* α-cristobalite SiO2(101) with 4.9 single silanols per nm², band of the Si-O stretch of OH bonded to Si (mixed with the bend of OH bonded to Si; motion of the slab's own bonds; the lower in wavenumber of 2 such; 3 modes per cell) at the reacting site after the step O-MoOCl3* + H → O-MoOCl2* + HCl (earlier: MoOCl4 binds at O-H and loses Cl as HCl), 1.6 nm² cell: PBEsol (remark: not checked against measurements; the product may have lower forms) infrared intensity (per cell, field normal to the surface) 21 km/mol